Computed values

At the ωB97M-V/SMD//B3LYP-D4 level, the first transition state in the aqueous cleavage of the B-O bond of B(OH)2-OPO(OH)2 (a cluster model of borophosphosilicate glass) by HF2⁻ (3 further explicit waters, etchant at 1 mol/L, associative path; at this point: B-F forms and H transfer) shows a B-O Wiberg bond order (bond to the leaving group) of 0.84, an intrinsic atomic orbital charge on the central B of 0.94 e, an intrinsic atomic orbital charge on the leaving O of -0.85 e and a B-F Wiberg bond order (forming bond) of 0.23. At the ωB97M-V/SMD//B3LYP-D4 level, the intermediate in the aqueous cleavage of the B-O bond of B(OH)2-OPO(OH)2 (a cluster model of borophosphosilicate glass) by HF2⁻ (3 further explicit waters, etchant at 1 mol/L, associative path; at this point: adduct) shows a B-O Wiberg bond order (bond to the leaving group) of 0.70, an intrinsic atomic orbital charge on the central B of 0.95 e, an intrinsic atomic orbital charge on the leaving O of -0.88 e and a B-F Wiberg bond order (new bond) of 0.71.